Relaxed structures from a DFT study of the reaction O-Ti(OMe)3* + H2O → O-Ti(OH)(OMe)2* + MeOH (co-reactant's ligand exchange; following O-H* + Ti(OMe)4 → O-Ti(OMe)3* + MeOH; the grafted Ti is bonded to one O and one OH of the surface) on α-cristobalite SiO2(101) with 4.9 single silanols per nm²

They can include metastable forms, forms that only their symmetry keeps from distorting, and reference structures, such as a clean host or a free molecule. Many lattices were held, and may come from another functional. Learned potentials proposed many of the starting structures, and made any amorphous part.

A slab (3 C, 24 H, 67 O, 32 Si and 1 Ti atoms), relaxed in r2SCAN+rVV10 with the first 40 atoms held:
127
Lattice="12.8567 0 0 -2.0524 12.6918 0 0 0 25" pbc="T T F"
H 7.08 2.814 6
H 3.353 5.987 6
H -0.375 9.16 6
H 8.755 12.333 6
H 1.73 0.184 6.474
H 10.859 3.357 6.474
H 7.132 6.53 6.474
H 3.405 9.703 6.474
O 5.86 1.102 7.332
O 2.133 4.275 7.332
O 11.262 7.448 7.332
O 7.535 10.621 7.332
Si 6.589 2.542 7.355
Si 2.862 5.715 7.355
Si -0.866 8.888 7.355
Si 8.264 12.061 7.355
Si 2.254 0.295 7.843
O 9.267 0.518 7.774
Si 11.383 3.467 7.843
O 5.539 3.691 7.774
Si 7.656 6.64 7.843
O 1.812 6.864 7.774
Si 3.929 9.813 7.843
O 10.941 10.037 7.774
O 0 2.816 7.898
O 9.129 5.989 7.898
O 5.402 9.162 7.898
O 1.675 12.335 7.898
Si 5.232 0.017 8.345
O 2.383 1.84 8.29
Si 1.505 3.19 8.345
O 11.512 5.013 8.29
Si 10.634 6.363 8.345
O 7.785 8.186 8.29
Si 6.907 9.536 8.345
O 4.058 11.358 8.29
O 7.806 2.577 8.414
O 4.078 5.75 8.414
O 0.351 8.923 8.414
O 9.481 12.096 8.414
Si 9.108 1.72 8.854
O 10.408 2.677 8.866
Si 5.379 4.893 8.854
O 6.681 5.849 8.865
Si 1.651 8.064 8.852
O 2.953 9.021 8.866
Si 10.779 11.238 8.852
O -0.774 12.191 8.867
O 5.219 0.641 9.838
O 1.522 3.848 9.813
O 10.66 7.009 9.822
O 6.939 10.185 9.819
O 1.458 7.472 10.344
O 10.56 10.665 10.347
O 8.934 1.15 10.358
O 5.197 4.329 10.358
O 0.101 2.154 11.228
O 9.193 5.346 11.227
O 5.449 8.533 11.21
Si 6.251 9.942 11.25
Si 4.579 0.431 11.308
Si 0.851 3.592 11.25
Si 9.98 6.763 11.258
O 1.721 11.717 11.326
O -0.195 4.781 11.579
O 8.959 7.969 11.586
O 5.24 11.157 11.574
O 3.591 1.66 11.662
Si 9.406 1.368 11.895
Si 5.667 4.558 11.893
Si 1.923 7.689 11.88
Si 11.052 10.854 11.879
O 3.4 7.089 12.136
O -0.342 10.214 12.085
O 10.882 0.773 12.161
O 7.133 3.941 12.161
O 2.037 9.254 12.247
O 9.509 2.936 12.271
O 5.795 6.129 12.254
O -1.671 12.417 12.272
O 5.775 0.447 12.401
Si 12.439 1.126 12.379
O 2.013 3.655 12.367
Si 8.684 4.317 12.379
O 11.135 6.78 12.393
Si 4.942 7.496 12.354
O 7.402 9.948 12.387
Si 1.192 10.624 12.407
Si -0.404 5.903 12.733
Si 8.724 9.085 12.739
Si 5.038 12.263 12.743
O 8.354 0.58 12.838
Si 3.329 2.808 12.784
O 0.874 6.891 12.824
O 9.995 10.081 12.837
O 4.612 3.799 12.854
O -0.154 1.82 13.833
O 8.925 5.016 13.835
O 5.166 8.209 13.81
O 1.391 11.208 13.886
H 0.773 1.832 14.125
O -0.756 5.173 14.148
H 6.082 8.198 14.131
O 8.364 8.349 14.15
O 2.931 2.189 14.221
H 9.839 4.983 14.156
H 4.887 10.547 14.161
O 4.8 11.51 14.167
H -0.377 4.299 14.3
H 8.714 7.46 14.286
H 3.593 1.649 14.726
H 6.163 1.934 14.801
H -1.05 12.237 15.164
O 4.679 0.687 15.497
Ti 1.969 11.668 15.565
C 5.885 1.398 15.716
H 6.693 0.713 15.982
H 3.844 8.665 16.069
C -0.776 12.393 16.215
H 1.338 0.779 16.408
O 3.012 10.515 16.399
H 5.739 2.125 16.521
O 0.451 11.765 16.517
C 3.944 9.525 16.737
H 4.961 9.925 16.652
H -1.561 11.966 16.847
H 3.776 9.203 17.769

A slab (3 C, 24 H, 67 O, 32 Si and 1 Ti atoms), relaxed in r2SCAN+rVV10 with the first 40 atoms held:
127
Lattice="12.8567 0 0 -2.0524 12.6918 0 0 0 25" pbc="T T F"
H 7.08 2.814 6
H 3.353 5.987 6
H -0.375 9.16 6
H 8.755 12.333 6
H 1.73 0.184 6.474
H 10.859 3.357 6.474
H 7.132 6.53 6.474
H 3.405 9.703 6.474
O 5.86 1.102 7.332
O 2.133 4.275 7.332
O 11.262 7.448 7.332
O 7.535 10.621 7.332
Si 6.589 2.542 7.355
Si 2.862 5.715 7.355
Si -0.866 8.888 7.355
Si 8.264 12.061 7.355
Si 2.254 0.295 7.843
O 9.267 0.518 7.774
Si 11.383 3.467 7.843
O 5.539 3.691 7.774
Si 7.656 6.64 7.843
O 1.812 6.864 7.774
Si 3.929 9.813 7.843
O 10.941 10.037 7.774
O 0 2.816 7.898
O 9.129 5.989 7.898
O 5.402 9.162 7.898
O 1.675 12.335 7.898
Si 5.232 0.017 8.345
O 2.383 1.84 8.29
Si 1.505 3.19 8.345
O 11.512 5.013 8.29
Si 10.634 6.363 8.345
O 7.785 8.186 8.29
Si 6.907 9.536 8.345
O 4.058 11.358 8.29
O 7.806 2.577 8.414
O 4.078 5.75 8.414
O 0.351 8.923 8.414
O 9.481 12.096 8.414
Si 1.646 8.063 8.846
Si 10.781 11.239 8.848
Si 9.108 1.72 8.853
O 10.408 2.676 8.865
Si 5.378 4.894 8.857
O 6.682 5.848 8.865
O 2.954 9.015 8.869
O -0.773 12.193 8.866
O 5.25 0.679 9.816
O 1.55 3.831 9.823
O 10.649 7.002 9.827
O 6.93 10.143 9.843
O 1.397 7.463 10.323
O 10.58 10.658 10.339
O 8.939 1.137 10.354
O 5.187 4.342 10.365
O 0.115 2.138 11.216
O 1.822 11.642 11.196
Si 4.604 0.396 11.264
Si 0.893 3.558 11.266
O 9.231 5.33 11.265
Si 10.01 6.75 11.285
O 5.506 8.477 11.308
Si 6.312 9.88 11.307
O -0.137 4.753 11.608
O 3.571 1.567 11.66
O 8.996 7.951 11.651
O 5.293 11.092 11.657
Si 1.936 7.635 11.835
Si 9.447 1.35 11.88
Si 5.677 4.518 11.901
Si -1.737 10.855 11.852
O 3.404 6.985 11.971
O -0.267 10.21 12.018
O 10.916 0.735 12.127
O 7.152 3.896 12.102
O 2.103 9.196 12.221
O -1.599 12.417 12.239
O 9.541 2.911 12.266
O 5.783 6.07 12.347
Si 1.277 10.586 12.305
O 5.801 0.431 12.358
Si 12.471 1.099 12.362
O 2.044 3.566 12.4
Si 8.691 4.282 12.384
O 11.192 6.757 12.388
Si 4.901 7.425 12.393
O 7.478 9.912 12.426
Si 5.066 12.277 12.725
O 8.401 0.554 12.837
Si 3.362 2.713 12.798
O 4.649 3.695 12.841
Si -0.36 5.878 12.753
O 0.919 6.871 12.835
Si 8.829 9.087 12.802
O 10.087 10.1 12.835
O 1.531 11.249 13.747
O -0.149 1.779 13.825
O 8.838 4.933 13.865
O 5.013 8.048 13.883
H 0.759 1.737 14.163
O 3.018 2.072 14.241
H 9.736 5.062 14.197
O -0.694 5.165 14.177
O 4.689 11.625 14.191
H -0.372 4.265 14.304
O 8.732 8.448 14.284
H 4.365 8.674 14.252
H 8.157 7.686 14.405
H 5.184 10.855 14.5
H 3.664 1.492 14.706
H 6.2 1.93 14.727
Ti 2.525 11.408 15.267
H -0.527 10.632 15.448
O 4.922 0.512 15.524
O 3.494 9.834 15.568
C 6 1.415 15.675
H 2.268 8.178 15.864
H 6.911 0.897 15.988
H 5.739 2.163 16.43
C 3.054 8.746 16.376
O 1.211 11.138 16.436
C -0.105 10.638 16.46
H 3.901 8.079 16.563
H -0.116 9.617 16.856
H -0.722 11.273 17.103
H 2.662 9.105 17.332

A slab (3 C, 24 H, 67 O, 32 Si and 1 Ti atoms), relaxed in r2SCAN+rVV10 with the first 40 atoms held:
127
Lattice="12.8567 0 0 -2.0524 12.6918 0 0 0 25" pbc="T T F"
H 7.08 2.814 6
H 3.353 5.987 6
H -0.375 9.16 6
H 8.755 12.333 6
H 1.73 0.184 6.474
H 10.859 3.357 6.474
H 7.132 6.53 6.474
H 3.405 9.703 6.474
O 5.86 1.102 7.332
O 2.133 4.275 7.332
O 11.262 7.448 7.332
O 7.535 10.621 7.332
Si 6.589 2.542 7.355
Si 2.862 5.715 7.355
Si -0.866 8.888 7.355
Si 8.264 12.061 7.355
Si 2.254 0.294 7.843
O 9.266 0.518 7.774
Si 11.383 3.467 7.843
O 5.539 3.691 7.774
Si 7.656 6.64 7.843
O 1.812 6.864 7.774
Si 3.929 9.813 7.843
O 10.942 10.037 7.774
O 0 2.816 7.898
O 9.129 5.989 7.898
O 5.402 9.162 7.898
O 1.675 12.335 7.898
Si 5.232 0.017 8.345
O 2.383 1.84 8.29
Si 1.505 3.19 8.345
O 11.512 5.013 8.29
Si 10.634 6.363 8.345
O 7.785 8.186 8.29
Si 6.907 9.536 8.345
O 4.058 11.358 8.29
O 7.806 2.577 8.414
O 4.078 5.75 8.414
O 0.351 8.923 8.414
O 9.48 12.096 8.414
Si 10.774 11.238 8.848
Si 9.11 1.721 8.851
O 10.409 2.68 8.865
Si 5.378 4.891 8.854
O 6.68 5.848 8.867
Si 1.651 8.065 8.853
O 2.954 9.02 8.868
O -0.773 12.186 8.869
O 5.25 0.64 9.842
O 1.529 3.845 9.814
O 10.679 7.012 9.819
O 6.92 10.168 9.83
O 5.19 4.304 10.349
O 10.511 10.664 10.334
O 8.955 1.15 10.352
O 1.457 7.486 10.351
O 0.144 2.121 11.232
O 9.208 5.336 11.197
O 1.76 11.657 11.239
Si 4.611 0.377 11.304
Si 0.883 3.564 11.257
Si 10.001 6.748 11.251
O 5.483 8.51 11.272
Si 6.274 9.925 11.287
O -0.168 4.742 11.606
O 8.98 7.947 11.591
O 5.272 11.136 11.647
O 3.6 1.582 11.684
Si 11.05 10.829 11.848
Si 9.44 1.377 11.882
Si 5.681 4.512 11.88
Si 1.932 7.675 11.889
O -0.342 10.164 11.953
O 7.159 3.907 12.116
O 3.406 7.066 12.126
O 10.909 0.763 12.153
O 5.793 6.079 12.248
O 9.562 2.947 12.253
Si 8.701 4.306 12.348
O 2.034 9.236 12.296
Si 1.169 10.602 12.318
O -1.648 12.381 12.267
O 5.765 0.354 12.44
Si 12.47 1.095 12.38
O 2.06 3.621 12.357
O 11.152 6.746 12.389
Si 4.95 7.45 12.382
O 7.452 9.931 12.397
Si -0.387 5.876 12.743
O 8.368 0.629 12.821
Si 3.357 2.751 12.787
O 4.654 3.722 12.85
O 0.887 6.871 12.832
Si 8.76 9.056 12.753
O 10.039 10.047 12.846
Si 5.092 12.265 12.801
O -0.12 1.779 13.837
O 8.916 5.021 13.803
O 1.243 11.29 13.773
O 5.122 8.085 13.87
H 0.81 1.802 14.121
H 9.822 4.978 14.145
O 2.926 2.159 14.228
O -0.736 5.162 14.168
H 8.683 7.379 14.229
H 6.027 8.25 14.167
O 8.443 8.313 14.167
H -0.374 4.279 14.314
O 5.057 11.649 14.289
H 4.488 10.913 14.56
H 3.514 1.567 14.755
H 5.935 1.862 15.127
H -1.253 10.642 15.348
Ti 1.823 11.505 15.479
H 3.327 8.247 15.621
O 4.46 0.535 15.688
O 3.103 10.284 15.801
C 5.646 1.257 15.993
H 6.465 0.574 16.226
C 3.212 9.003 16.4
C -0.986 10.898 16.38
O 0.394 11.175 16.483
H -1.563 11.773 16.691
H 5.453 1.917 16.844
H 2.324 8.788 17.004
H 4.097 8.985 17.043
H -1.234 10.055 17.031

A slab (3 C, 24 H, 67 O, 32 Si and 1 Ti atoms), relaxed in r2SCAN+rVV10 with the first 40 atoms held:
127
Lattice="12.8567 0 0 -2.0524 12.6918 0 0 0 25" pbc="T T F"
H 7.08 2.814 6
H 3.353 5.987 6
H -0.375 9.16 6
H 8.755 12.333 6
H 1.73 0.184 6.474
H 10.859 3.357 6.474
H 7.132 6.53 6.474
H 3.405 9.703 6.474
O 5.86 1.102 7.332
O 2.133 4.275 7.332
O 11.262 7.448 7.332
O 7.535 10.621 7.332
Si 6.589 2.542 7.355
Si 2.862 5.715 7.355
Si -0.866 8.888 7.355
Si 8.264 12.061 7.355
Si 2.254 0.295 7.843
O 9.267 0.518 7.774
Si 11.383 3.467 7.843
O 5.539 3.691 7.774
Si 7.656 6.64 7.843
O 1.812 6.864 7.774
Si 3.929 9.813 7.843
O 10.941 10.037 7.774
O 0 2.816 7.898
O 9.129 5.989 7.898
O 5.402 9.162 7.898
O 1.675 12.335 7.898
Si 5.232 0.017 8.345
O 2.383 1.84 8.29
Si 1.505 3.19 8.345
O 11.512 5.013 8.29
Si 10.634 6.363 8.345
O 7.785 8.186 8.29
Si 6.907 9.536 8.345
O 4.058 11.358 8.29
O 7.806 2.577 8.414
O 4.078 5.75 8.414
O 0.351 8.923 8.414
O 9.481 12.096 8.414
Si 9.107 1.719 8.855
O 10.408 2.677 8.866
Si 5.379 4.893 8.852
O 6.681 5.85 8.865
Si 1.651 8.064 8.851
O 2.953 9.021 8.866
Si 10.781 11.238 8.853
O -0.774 12.194 8.866
O 5.219 0.68 9.815
O 1.524 3.837 9.82
O 10.66 7.006 9.823
O 6.916 10.181 9.826
O 1.46 7.463 10.338
O 10.584 10.659 10.349
O 8.935 1.147 10.36
O 5.197 4.317 10.352
O 0.078 2.172 11.247
O 9.186 5.353 11.234
Si 4.559 0.458 11.27
Si 0.849 3.599 11.259
Si 9.977 6.768 11.259
O 5.452 8.537 11.254
Si 6.252 9.944 11.273
O 1.737 11.725 11.26
O 3.552 1.665 11.634
O -0.182 4.804 11.578
O 8.961 7.979 11.583
O 5.24 11.156 11.622
Si 9.409 1.37 11.896
Si 5.664 4.547 11.887
Si 1.929 7.695 11.872
Si 11.075 10.863 11.881
O 3.398 7.079 12.136
O -0.311 10.248 12.112
O 10.878 0.769 12.175
O 7.132 3.93 12.16
O 5.793 6.116 12.244
O 2.058 9.265 12.205
O 5.768 0.51 12.347
O 9.511 2.938 12.267
O -1.666 12.429 12.258
Si 12.435 1.128 12.391
O 2.001 3.648 12.39
Si 8.679 4.316 12.379
O 11.129 6.785 12.395
Si 4.939 7.481 12.38
O 7.42 9.965 12.394
Si 1.238 10.648 12.376
Si -0.4 5.922 12.733
Si 8.741 9.094 12.74
Si 5.005 12.315 12.725
O 8.352 0.585 12.844
Si 3.323 2.797 12.783
O 4.609 3.783 12.843
O 0.87 6.92 12.824
O 10.018 10.084 12.833
O 8.917 5.005 13.84
O 1.531 11.271 13.822
O -0.153 1.798 13.854
O 5.149 8.145 13.853
H 0.771 1.787 14.152
O 2.965 2.153 14.219
H 9.832 4.974 14.161
O -0.747 5.193 14.15
H 6.06 8.149 14.181
O 8.394 8.361 14.154
O 4.605 11.654 14.169
H -0.341 4.333 14.317
H 8.744 7.471 14.286
H 4.918 10.777 14.428
H 3.655 1.63 14.705
H 6.187 2.134 14.651
O 4.871 0.758 15.446
Ti 2.429 11.642 15.39
H -0.703 11.916 15.419
C 5.997 1.603 15.591
H 6.889 1.026 15.853
O 3.464 10.339 16.1
H 3.091 8.319 16.247
H 5.803 2.339 16.378
C -0.273 12.098 16.413
O 1.022 11.549 16.493
H 1.808 0.487 16.595
C 3.181 9.201 16.889
H -0.912 11.628 17.167
H 2.252 9.34 17.451
H 4.006 9.041 17.591

A slab (3 C, 26 H, 68 O, 32 Si and 1 Ti atoms), relaxed in r2SCAN+rVV10 with the first 40 atoms held:
130
Lattice="12.8567 0 0 -2.0524 12.6918 0 0 0 25" pbc="T T F"
H 7.08 2.814 6
H 3.353 5.987 6
H -0.375 9.16 6
H 8.755 12.333 6
H 1.73 0.184 6.474
H 10.859 3.357 6.474
H 7.132 6.53 6.474
H 3.405 9.703 6.474
O 5.86 1.102 7.332
O 2.133 4.275 7.332
O 11.262 7.448 7.332
O 7.535 10.621 7.332
Si 6.589 2.542 7.355
Si 2.862 5.715 7.355
Si -0.866 8.888 7.355
Si 8.264 12.061 7.355
Si 2.254 0.294 7.843
O 9.266 0.518 7.774
Si 11.383 3.467 7.843
O 5.539 3.691 7.774
Si 7.656 6.64 7.843
O 1.812 6.864 7.774
Si 3.929 9.813 7.843
O 10.942 10.037 7.774
O 0 2.816 7.898
O 9.129 5.989 7.898
O 5.402 9.162 7.898
O 1.675 12.335 7.898
Si 5.232 0.017 8.345
O 2.383 1.84 8.29
Si 1.505 3.19 8.345
O 11.512 5.013 8.29
Si 10.634 6.363 8.345
O 7.785 8.186 8.29
Si 6.907 9.536 8.345
O 4.058 11.358 8.29
O 7.806 2.577 8.414
O 4.078 5.75 8.414
O 0.351 8.923 8.414
O 9.48 12.096 8.414
Si 9.111 1.722 8.847
Si 10.773 11.237 8.849
O 10.41 2.68 8.865
Si 5.379 4.891 8.853
O 6.679 5.851 8.867
Si 1.65 8.065 8.852
O 2.955 9.018 8.869
O -0.772 12.184 8.871
O 5.26 0.65 9.826
O 1.559 3.814 9.835
O 10.688 7.012 9.818
O 6.879 10.153 9.846
O 8.955 1.147 10.346
O 1.45 7.48 10.347
O 10.491 10.662 10.331
O 5.2 4.309 10.351
O 0.191 2.072 11.234
O 9.218 5.318 11.175
Si 10.016 6.725 11.248
O 1.842 11.62 11.249
Si 4.63 0.37 11.283
Si 0.929 3.512 11.286
Si 6.299 9.927 11.338
O 5.508 8.51 11.373
O 3.582 1.546 11.643
O -0.13 4.684 11.636
O 8.992 7.916 11.602
O -0.303 10.136 11.844
Si 11.081 10.79 11.831
O 5.31 11.125 11.776
Si 9.48 1.376 11.862
Si 5.699 4.486 11.882
Si 1.931 7.654 11.881
O 10.939 0.736 12.103
O 7.183 3.888 12.102
O 3.405 7.029 12.1
O 9.608 2.944 12.231
Si 8.725 4.29 12.332
O 5.798 6.05 12.285
O 2.053 9.205 12.312
Si 1.183 10.575 12.305
O -1.622 12.335 12.279
O 5.813 0.452 12.379
Si 12.497 1.047 12.371
O 2.077 3.539 12.428
O 11.169 6.696 12.382
Si 4.937 7.408 12.413
O 7.516 9.937 12.403
Si -0.368 5.836 12.748
O 8.426 0.643 12.828
Si 3.402 2.674 12.795
O 4.677 3.674 12.834
O 0.898 6.839 12.826
Si 8.802 9.03 12.763
O 10.105 9.985 12.843
Si 5.099 12.346 12.825
O -0.135 1.731 13.836
O 8.938 5.006 13.787
O 1.181 11.266 13.752
O 5.031 7.987 13.945
H 9.841 4.954 14.136
H 0.76 1.647 14.199
O 3.103 2 14.239
O -0.707 5.14 14.186
H 8.716 7.358 14.236
O 8.464 8.289 14.173
H -0.372 4.244 14.316
H 5.929 8.123 14.279
O 4.871 11.837 14.343
H 3.66 1.271 14.567
H 4.057 12.253 14.809
H 3.707 9.048 15.114
H 4.265 10.504 15.05
H 2.233 7.416 15.304
O 3.576 9.935 15.489
Ti 1.654 10.859 15.475
O 1.133 9.135 15.644
O 2.771 12.47 15.613
H 0.545 7.179 15.766
C 1.427 7.802 15.945
H 5.614 1.388 16.629
O 0.491 11.537 16.678
C 5.167 0.41 16.837
H 1.731 7.695 16.994
H -0.765 9.953 17.118
H -1.503 11.576 17.155
C -0.6 11.003 17.388
H 3.843 12.504 17.4
H 4.272 0.55 17.452
H -0.412 11.072 18.465

A slab (3 C, 26 H, 68 O, 32 Si and 1 Ti atoms), relaxed in r2SCAN+rVV10 with the first 40 atoms held:
130
Lattice="12.8567 0 0 -2.0524 12.6918 0 0 0 25" pbc="T T F"
H 7.08 2.814 6
H 3.353 5.987 6
H -0.375 9.16 6
H 8.755 12.333 6
H 1.73 0.184 6.474
H 10.859 3.357 6.474
H 7.132 6.53 6.474
H 3.405 9.703 6.474
O 5.86 1.102 7.332
O 2.133 4.275 7.332
O 11.262 7.448 7.332
O 7.535 10.621 7.332
Si 6.589 2.542 7.355
Si 2.862 5.715 7.355
Si -0.866 8.888 7.355
Si 8.264 12.061 7.355
Si 2.254 0.294 7.843
O 9.266 0.518 7.774
Si 11.383 3.467 7.843
O 5.539 3.691 7.774
Si 7.656 6.64 7.843
O 1.812 6.864 7.774
Si 3.929 9.813 7.843
O 10.942 10.037 7.774
O 0 2.816 7.898
O 9.129 5.989 7.898
O 5.402 9.162 7.898
O 1.675 12.335 7.898
Si 5.232 0.017 8.345
O 2.383 1.84 8.29
Si 1.505 3.19 8.345
O 11.512 5.013 8.29
Si 10.634 6.363 8.345
O 7.785 8.186 8.29
Si 6.907 9.536 8.345
O 4.058 11.358 8.29
O 7.806 2.577 8.414
O 4.078 5.75 8.414
O 0.351 8.923 8.414
O 9.48 12.096 8.414
Si 9.111 1.723 8.845
Si 10.773 11.237 8.85
O 10.409 2.681 8.864
Si 5.378 4.892 8.854
O 6.679 5.849 8.866
Si 1.65 8.064 8.852
O 2.954 9.02 8.868
O -0.772 12.184 8.869
O 5.263 0.635 9.836
O 1.556 3.825 9.827
O 10.688 7.015 9.816
O 6.881 10.156 9.844
O 8.959 1.147 10.343
O 1.458 7.468 10.343
O 10.491 10.667 10.333
O 5.194 4.311 10.352
O 0.182 2.085 11.223
O 9.198 5.34 11.17
Si 10.007 6.74 11.244
Si 4.627 0.374 11.296
Si 0.916 3.528 11.273
Si 6.288 9.931 11.329
O 1.801 11.645 11.275
O 5.492 8.518 11.361
O 3.6 1.574 11.642
O -0.147 4.698 11.616
O 8.992 7.94 11.592
Si 11.069 10.804 11.838
O 5.298 11.135 11.752
Si 9.472 1.393 11.858
Si 5.692 4.499 11.882
Si 1.93 7.657 11.879
O -0.32 10.143 11.87
O 10.931 0.755 12.115
O 7.173 3.894 12.102
O 3.402 7.036 12.123
O 9.605 2.965 12.212
Si 8.714 4.305 12.325
O 5.798 6.064 12.276
O 2.049 9.215 12.278
Si 1.17 10.577 12.324
O -1.63 12.353 12.276
O 5.795 0.419 12.414
Si 12.49 1.067 12.368
O 2.068 3.566 12.41
O 11.157 6.704 12.382
Si 4.937 7.422 12.419
O 7.497 9.944 12.402
Si -0.377 5.843 12.737
O 8.402 0.678 12.816
Si 3.389 2.703 12.785
O 4.667 3.699 12.844
O 0.888 6.846 12.818
Si 8.789 9.044 12.76
O 10.083 10.011 12.849
Si 5.112 12.337 12.827
O -0.128 1.764 13.825
O 8.928 5.015 13.783
O 1.187 11.214 13.797
O 5.058 8.006 13.943
H 9.831 4.966 14.13
H 0.78 1.709 14.163
O 3.058 2.031 14.225
O -0.706 5.134 14.171
H 8.709 7.366 14.231
O 8.447 8.293 14.164
H -0.394 4.226 14.279
H 5.961 8.153 14.262
O 4.986 11.88 14.366
H 3.603 1.293 14.554
H 4.535 11.047 14.713
H 3.54 12.596 15.023
H 3.834 9.201 15.15
H 2.367 7.222 15.372
O 1.173 8.898 15.449
Ti 1.757 10.578 15.44
O 3.584 10.084 15.467
O 2.695 12.68 15.529
H 0.637 6.926 15.636
C 1.468 7.593 15.881
H 5.502 1.577 16.637
C 5.086 0.58 16.801
O 0.92 11.202 16.926
H 1.639 7.579 16.963
H 3.757 12.646 17.328
H 4.165 0.641 17.375
H -0.367 9.661 17.449
H -1.066 11.297 17.464
C -0.164 10.714 17.681
H 0.061 10.805 18.75

A slab (3 C, 26 H, 68 O, 32 Si and 1 Ti atoms), relaxed in r2SCAN+rVV10 with the first 40 atoms held:
130
Lattice="12.8567 0 0 -2.0524 12.6918 0 0 0 25" pbc="T T F"
H 7.08 2.814 6
H 3.353 5.987 6
H -0.375 9.16 6
H 8.755 12.333 6
H 1.73 0.184 6.474
H 10.859 3.357 6.474
H 7.132 6.53 6.474
H 3.405 9.703 6.474
O 5.86 1.102 7.332
O 2.133 4.275 7.332
O 11.262 7.448 7.332
O 7.535 10.621 7.332
Si 6.589 2.542 7.355
Si 2.862 5.715 7.355
Si -0.866 8.888 7.355
Si 8.264 12.061 7.355
Si 2.254 0.295 7.843
O 9.267 0.518 7.774
Si 11.383 3.467 7.843
O 5.539 3.691 7.774
Si 7.656 6.64 7.843
O 1.812 6.864 7.774
Si 3.929 9.813 7.843
O 10.941 10.037 7.774
O 0 2.816 7.898
O 9.129 5.989 7.898
O 5.402 9.162 7.898
O 1.675 12.335 7.898
Si 5.232 0.017 8.345
O 2.383 1.84 8.29
Si 1.505 3.19 8.345
O 11.512 5.013 8.29
Si 10.634 6.363 8.345
O 7.785 8.186 8.29
Si 6.907 9.536 8.345
O 4.058 11.358 8.29
O 7.806 2.577 8.414
O 4.078 5.75 8.414
O 0.351 8.923 8.414
O 9.481 12.096 8.414
Si 1.645 8.063 8.844
Si 9.107 1.72 8.854
O 10.409 2.676 8.864
Si 5.379 4.893 8.857
O 6.681 5.85 8.865
O 2.954 9.013 8.87
Si 10.782 11.238 8.851
O -0.773 12.194 8.866
O 5.251 0.676 9.817
O 1.551 3.827 9.825
O 10.651 7.016 9.822
O 6.915 10.145 9.838
O 1.381 7.457 10.316
O 10.596 10.656 10.347
O 8.94 1.149 10.36
O 5.197 4.339 10.365
O 0.122 2.127 11.219
O 9.235 5.323 11.227
O 1.817 11.644 11.2
Si 4.603 0.397 11.266
Si 0.897 3.549 11.268
Si 10.014 6.743 11.274
Si 6.297 9.919 11.31
O 5.501 8.513 11.36
O 3.567 1.572 11.648
O -0.138 4.742 11.608
O 5.292 11.139 11.643
O 8.987 7.928 11.666
Si 1.936 7.625 11.821
Si 9.441 1.359 11.889
Si 5.679 4.525 11.902
O 3.405 6.974 11.929
Si -1.728 10.849 11.866
O 10.911 0.743 12.133
O 7.16 3.917 12.12
O -0.255 10.219 12.057
O 2.108 9.185 12.207
O 9.546 2.923 12.277
O 5.781 6.079 12.34
Si 1.299 10.582 12.317
O -1.615 12.41 12.261
O 5.787 0.438 12.369
Si 12.466 1.099 12.37
O 2.045 3.563 12.406
Si 8.703 4.298 12.371
O 11.191 6.75 12.382
Si 4.887 7.424 12.401
O 7.503 9.975 12.388
Si -0.358 5.872 12.747
O 8.391 0.58 12.846
Si 3.368 2.71 12.796
O 4.653 3.697 12.838
O 0.922 6.862 12.829
Si 8.808 9.097 12.773
O 10.097 10.067 12.838
Si 5.057 12.293 12.753
O -0.152 1.789 13.829
O 8.901 5 13.831
O 1.605 11.227 13.756
O 4.933 7.984 13.918
H 0.754 1.738 14.17
O 3.035 2.061 14.238
H 9.807 5.005 14.171
O -0.707 5.163 14.172
H 4.36 8.71 14.227
O 4.719 11.619 14.2
H -0.362 4.273 14.314
H 8.477 7.51 14.318
O 8.538 8.471 14.254
H 5.441 11.06 14.642
H 3.69 1.491 14.7
H 6.251 1.932 14.67
H 7.014 9.539 15.081
Ti 2.633 11.413 15.254
O 4.984 0.528 15.509
O 6.39 10.146 15.516
H -0.404 10.562 15.454
C 6.058 1.439 15.631
O 3.535 9.79 15.615
H 2.076 8.307 15.79
H 5.663 9.591 15.832
H 6.974 0.933 15.952
C 2.934 8.718 16.337
H 5.797 2.204 16.37
O 1.308 11.175 16.424
H 3.67 7.918 16.464
C -0.005 10.678 16.47
H -0.024 9.705 16.972
H -0.642 11.373 17.026
H 2.594 9.055 17.321
